DFT results

## RuCuTi2 (space group P4/mmm, no. 123)
GGA-PBE results
electronic DOS in a window of about ±0.2 eV centered on the Fermi energy: 0.953 states/eV per atom
mean magnitude of the group velocity on the Fermi surface: 2.700 10⁵ m/s

## In5P3As2 (space group Cm, no. 8), +2.4% uniaxial strain along [010]
PET-OMAD-S (machine-learned potential) results
energy difference ΔE with respect to the unstrained lattice: 3.603 meV per atom
uniaxial stress (+ tensile, − compressive): 1.767 GPa